First-principles data

B1 Pt2 in Fm-3m, #225
functional: WC
remark: doubtful: it includes the strain energy of another functional's geometry
total energy with respect to the Pnnm structure: 32.41 meV/atom

pyrite-type MgSe2
functional: WC
remark: doubtful: it includes the strain energy of another functional's geometry
total energy with respect to the Pnnm structure: -45.88 meV/atom